DFT results

crystal  system  theory  remark  result
yttrium- and cerium-doped Pca2_1 ZrO₂ with the two dopants on 12.5% and 6.25% of the cation sites respectively and 3.12% of the O sites vacant for charge compensation  stress-free, one quasi-random Zr26Y4Ce2O62 cell, uniform polarization reversal through the tetragonal structure  r²SCAN+rVV10  not checked against measurements; the polar phase is strongly distorted; includes an atom's hop to another site  energy difference between the reversed and initial states at fixed dopant positions 5.8 meV per formula unit; spontaneous polarization Ps (half the switched charge along c) 29.5 μC/cm²
the gas-phase dissociation RuCpMe(CO) → RuCp(CO) + CH3  -  r²SCAN-D4//ωB97X-D3(BJ)  not checked against measurements  BDE at 0 K 2.39 eV